Task: estimate the r²SCAN result for an In atom (bonded to 6 O; 3.87 Å from the defect) at an O vacancy (charge +2; the missing O was bonded to 2 In and 1 Ga; nearest metals Ga at 2.0 Å, In at 2.3 Å, In at 2.6 Å, Ga at 2.9 Å and Ga at 3.7 Å) in In-Ga-O in the amorphous phase (In:Ga at. ratio 2:1) (remark: not checked against measurements; a learned potential made the glass; without the cell's charged background, about 0.2 eV higher per unit of positive charge; with the core hole its sign may differ).
Answer: initial-state In 1s binding-energy shift (relative to its element's mean in the defect-free film) -0.18 eV and initial-state In 1s binding-energy shift (relative to the same atom without the defect) 0.06 eV